Ba4Si2Te5Se3 in P1, No. 1 was studied in r2SCAN+rVV10, where its calculated least direct gap slope with log volume equals 1.17 eV and its hydrostatic bulk modulus equals 29.0 GPa.

Ca2Cu3AuGe4 in P-4m2 was studied in r2SCAN meta-GGA, where its bulk modulus equals 87 GPa.

K2Zn3S4 in Ibam, No. 72 was studied in r2SCAN meta-GGA, where its mean Bader charge (K) equals 0.84 e, its mean Bader charge (Zn) equals 0.92 e and its mean Bader charge (S) equals -1.11 e.

Within r2SCAN meta-GGA, La3LuBeS7 in P6_3, No. 173 is found to have a gap slope with pressure of -80.1 meV/GPa, a calculated gap slope with log volume of 4.26 eV, a calculated least direct gap slope with log volume of 4.41 eV and a hydrostatic bulk modulus of 53.1 GPa.